Calculated properties

InGaZnO<sub>4</sub> (amorphous, quench rate = 270 K/ps), O atom (bonded to 2 In and 1 Zn; 3.05 Å from the defect) at an O vacancy holding one H (charge -1; as H on metal; the missing O was bonded to 1 In and 2 Ga; nearest metals Ga at 1.7 Å, Ga at 1.8 Å, In at 2.5 Å, Ga at 3.4 Å and Zn at 3.4 Å) by r²SCAN (remark: not checked against measurements; a learned potential made the glass; metals trap two of the electrons, and in HSE06 such forms are almost never as stable as charge +1; includes a lasting rearrangement of the glass; without the cell's charged background, about 0.2 eV higher per unit of positive charge; with the core hole its sign may differ) -> initial-state O 1s binding-energy shift (relative to its element's mean in the defect-free film) -0.76 eV, initial-state O 1s binding-energy shift (relative to the same atom without the defect) -0.06 eV
α-cristobalite SiO2(101) with 4.9 single silanols per nm², band of the symmetric In-C stretch of CH3 bonded to In (one mode per cell) at the reacting site after the step O-H* + InMe3 → O-InMe2* + CH4, 1.6 nm² cell by GGA-PBEsol (remark: not checked against measurements; the product may have lower forms) -> infrared intensity (per cell, field normal to the surface) 4.9 km/mol